titanium disilicide (TiSi$_{2}$) in Fddd, No. 70, Ge diffusion by exchange with a vacancy, Si-site substitutional–vacancy pair, vacancy also on the Si site, a shortest and c longest axis by PBEsol on r²SCAN geometries (remark: not checked against measurements) → binding energy of the solute–vacancy pair (positive values mean binding) 0.15 eV